polar orthorhombic ZrO2 (space group 29) with cation-site Mg at 3.12% and compensating O vacancies on 1.56% of the O sublattice, (111)-oriented film, ε = 0% (biaxial), one Zr31MgO63 special quasirandom structure, monodomain, x1 along the long cell axis, x3 along P referenced to fluorite / LDA (remark: not checked against measurements) / piezoelectric constant d33,f of a clamped film (along its normal): -1.41 pm/V
wurtzite BeO, Ga_{Be} / DD-RSH-CAM / distance from the Ga atom to its nearest neighbour, O (charge -5): 2.02 Å / displacement of the Ga atom from the lattice site (charge -5): 0.40 Å
diamond cubic Si (Fd-3m), vacancy of Si next to interstitial H, in its lowest form at each charge / DD-r²SCAN / relaxation volume (charge +1, Fermi level at the valence band top): -3.1 Å³ / relaxation volume (charge +1, Fermi level at the conduction band bottom): -5.8 Å³ / slope of the formation energy with tensile biaxial strain in the (001) plane (charge +1, Fermi level at the valence band top): 24 meV/% / slope of the formation energy with tensile strain under uniaxial stress along [110] (charge +1, Fermi level at the valence band top, minimum over orientations): -40 meV/% / slope of the formation energy with tensile strain under uniaxial stress along [110] (charge +1, Fermi level at the valence band top, maximum over orientations): 63 meV/%
dissociative electron ionisation of isolated Mo(C4H6)(CO)2 (products: Mo(C4H6)(CO), CO⁺, 2 e⁻), ligand: butadiene / PBE0-D3(BJ)//ωB97X-D3(BJ) (remark: not checked against measurements) / thermochemical threshold energy at 0 K: 16.04 eV